Formula, Case, Theory, Remark, "Core-level F 1s binding energy (from the vacuum level of the adsorbate-free surface, calibrated to one measured line) [eV]"
(100)-oriented Si0.5Ge0.5 in the 2×1 dimer reconstruction with one chemisorbed H at every dimer atom, "F atom (in C4F6; bonded to C; F-C 1.34 Å; one of 3 alike) of reacted hexafluorobutadiene (inserted into a surface Ge-Si bond), adsorbed at a surface density of 0.82 × 10¹⁴ per cm²", r2SCAN ΔSCF on r2SCAN+rVV10 geometries, "its lab check passed, but had no case like this; one random arrangement of the alloy; other products may be lower", 691.99